Simulation summary

Calculations on K₃Y₂CrSe₆ (C2/m) with r2SCAN+rVV10 yield a m_h at 2° to [100] of 0.60 m_e, a hole effective mass along [010] of 0.68 m_e and a m* of holes at 2° from the normal to (001) of 3.8 m_e.
With r2SCAN, we obtain for Sr₂Pt₃AgSb₄ (P4̄m2) a ⟨q_Bader⟩(Sr) of 1.46 e, a ⟨q_Bader⟩(Pt) of -1.11 e, a ⟨q_Bader⟩(Ag) of -0.18 e and a ⟨q_Bader⟩(Sb) of 0.15 e.
Calculations on RbTlPuF₆ (P3̄1c) with r2SCAN+U yield a formation energy per atom of -3.23 eV atom⁻¹.
With r2SCAN, we obtain for GaPOS₃ (P1) a ⟨q_Bader⟩(Ga) of 1.49 e, a ⟨q_Bader⟩(P) of 2.25 e, a ⟨q_Bader⟩(O) of -1.46 e and a ⟨q_Bader⟩(S) of -0.76 e.
With r2SCAN, we obtain for NaBaRh4P4 (Cmmm) a formation energy per atom of -0.94 eV atom⁻¹.
With r2SCAN+rVV10, we obtain for KTcCl3 (C2/c) a formation energy per atom of -1.48 eV atom⁻¹.
Calculations on Mg₃CdBr₈ (R3̄m) with r2SCAN+rVV10 yield an in-plane electron effective mass m*_ab of 0.36 m_e and an effective mass of electrons along the crystallographic c axis of 0.51 m_e.
With r2SCAN, we obtain for HoAuPb (F-43m) an electron occupation of the 5d subshell per holmium atom of 2.1, an occupied Ho 5d band center relative to the Fermi level of -2.92 eV, an electron occupation of the 5d subshell per gold atom of 9.5, an occupied Au 5d band center relative to the Fermi level of -5.60 eV, an electron occupation of the 6s subshell per lead atom of 1.6 and an occupied Pb 6s band center relative to the Fermi level of -9.21 eV.